{"compound": "HfTaTi2Si4", "space_group": "Pmmm", "method": "DFT (PBE)", "DOS within ~0.2 eV of EF [states/eV per atom]": 0.580}
{"compound": "FeB-type TiSi", "space_group": "Pnma", "system": "at 2.5 GPa", "method": "DFT-LDA", "DOS within ~0.2 eV of EF [states/eV per atom]": 0.285}
{"compound": "MoW", "space_group": "Imma", "system": "+2.4% uniaxial strain along [010], other dimensions held", "method": "WC", "DOS within ~0.2 eV of EF [states/eV per atom]": 0.546}
{"compound": "anti-ThCr2Si2-type BiEr2O2", "system": "at 4 GPa", "method": "rSCAN", "remark": "doubtful", "DOS within ~0.2 eV of EF [states/eV per atom]": 1.976}
{"compound": "1T-Se2Ti", "space_group": "P-3m1", "method": "r²SCAN+D3(BJ)", "DOS within ~0.2 eV of EF [states/eV per atom]": 0.229, "⟨vF⟩ [10⁵ m/s]": 3.236}
{"compound": "Hf2Nb2CN3", "space_group": "I4/mmm", "system": "at 10 GPa", "method": "DFT-LDA", "DOS within ~0.2 eV of EF [states/eV per atom]": 0.353}
{"compound": "BiGaIn2P2", "space_group": "P3m1", "system": "-1% biaxial strain in the (0001) plane", "method": "r2SCAN meta-GGA", "DOS within ~0.2 eV of EF [states/eV per atom]": 0.022}
{"compound": "CNTi2", "space_group": "P4/mmm", "system": "+0.5% biaxial strain in the (100) plane", "method": "DFT (PBE)", "DOS within ~0.2 eV of EF [states/eV per atom]": 0.323, "⟨vF⟩ [10⁵ m/s]": 5.869, "E(ε) − E(0) [meV/atom]": 0.815, "mean biaxial stress (tension positive) [GPa]": 2.825}
{"compound": "rocksalt LaP", "method": "PW91+SOC", "remark": "doubtful", "DOS within ~0.2 eV of EF [states/eV per atom]": 0.085}
{"compound": "PdPtSi2", "space_group": "Pmn21", "system": "-3% uniaxial strain along [010]", "method": "r2SCAN meta-GGA", "DOS within ~0.2 eV of EF [states/eV per atom]": 0.225, "E(ε) − E(0) [meV/atom]": 10.07, "applied uniaxial stress (σ > 0 for tension) [GPa]": -7.175}
{"compound": "Mg", "space_group": "Im-3m", "method": "DFT (PBEsol)", "DOS within ~0.2 eV of EF [states/eV per atom]": 0.423, "C11 [GPa]": 36.61, "C12 [GPa]": 37.61, "C44 [GPa]": 32.27}
{"compound": "Nb", "space_group": "Im-3m", "method": "AM05", "DOS within ~0.2 eV of EF [states/eV per atom]": 1.484, "⟨vF⟩ [10⁵ m/s]": 5.702}
{"compound": "CGe4HfSi4", "space_group": "R3m", "method": "r2SCAN meta-GGA", "DOS within ~0.2 eV of EF [states/eV per atom]": 0.433}
{"compound": "AuPb2Sn2", "space_group": "Ccc2", "method": "PBEsol+D3(BJ)", "DOS within ~0.2 eV of EF [states/eV per atom]": 0.516}
{"compound": "InSbSeTe2", "space_group": "Imm2", "system": "+1.2% biaxial strain in the (001) plane", "method": "LAK", "DOS within ~0.2 eV of EF [states/eV per atom]": 0.374}
{"compound": "Ge2Pd2Sr", "space_group": "I4/mmm", "method": "MS2", "DOS within ~0.2 eV of EF [states/eV per atom]": 0.538}
{"compound": "AgAu2", "space_group": "Cmcm", "method": "DFT (PBE)", "DOS within ~0.2 eV of EF [states/eV per atom]": 0.292}
{"compound": "WMo3N4", "space_group": "P-6m2", "method": "DFT-LDA", "DOS within ~0.2 eV of EF [states/eV per atom]": 0.350, "Voigt–Reuss–Hill shear modulus [GPa]": 240.0, "Young's modulus E in the Hill approximation [GPa]": 600.9, "C11 [GPa]": 678.3, "C12 [GPa]": 248.8, "C13 [GPa]": 238.9}
{"compound": "GeNi2SiYb", "space_group": "I4mm", "system": "+2.25% shear strain between [100] and [001]", "method": "r2SCAN meta-GGA", "DOS within ~0.2 eV of EF [states/eV per atom]": 0.585}
{"compound": "CuPdSn8", "space_group": "C222", "method": "PBE+SOC", "DOS within ~0.2 eV of EF [states/eV per atom]": 0.409}
{"compound": "As2MnV", "space_group": "P-3m1", "method": "DFT (PBEsol)", "DOS within ~0.2 eV of EF [states/eV per atom]": 0.792, "⟨vF⟩ [10⁵ m/s]": 2.695, "spin polarisation of the electronic states near the Fermi level [%]": -16.42, "largest on-site spin moment [μB]": 2.401}
{"compound": "Al", "space_group": "I41/amd", "method": "DFT (PBEsol)", "DOS within ~0.2 eV of EF [states/eV per atom]": 0.494, "⟨vF⟩ [10⁵ m/s]": 13.81}
{"compound": "As4Cr3Mn", "space_group": "P2/m", "method": "DFT (PBEsol)", "DOS within ~0.2 eV of EF [states/eV per atom]": 0.649, "spin polarisation of the electronic states near the Fermi level [%]": 9.63, "largest on-site spin moment [μB]": 2.515}
{"compound": "Li3Pb", "space_group": "Fm-3m", "system": "on the lattice of Li3Ge", "method": "revPBE+SOC", "DOS within ~0.2 eV of EF [states/eV per atom]": 0.258, "⟨vF⟩ [10⁵ m/s]": 8.503}